First-principles data

tetragonal ordered HgS$_{0.8}$Se$_{0.2}$ [I$\bar{4}$m2], fixed Cd$_5$S$_4$Se cell; GGA-PBEsol; mean distance to the nearest neighbour 2.539 Å; mean distance from the Hg site to its 4 nearest neighbours 2.549 Å
HfSnSSe$_3$, free-standing 2D crystal; GGA-PBE; mean distance to the nearest neighbour 2.634 Å; height between the outermost atoms 3.441 Å; lattice constant a 3.753 Å; lattice constant b 13.33 Å; mean distance from the Sn site to its 6 nearest neighbours 2.720 Å
MgZn2O3 [P3m1], +3% biaxial strain in the (0001) plane, other dimensions held; GGA-PBE; mean distance to the nearest neighbour 2.038 Å; shortest distance from Mg to its first shell of neighbours 2.033 Å; longest distance from Mg to its first shell of neighbours 2.036 Å
trigonal ordered WSe$_{1.75}$Te$_{0.25}$ [P3m1], biaxially strained by +2% in the (0001) plane, cell otherwise fixed; PBE+D3(BJ); mean distance to the nearest neighbour 2.567 Å; shortest distance from Te to its first shell of neighbours 2.715 Å; longest distance from Te to its first shell of neighbours 2.715 Å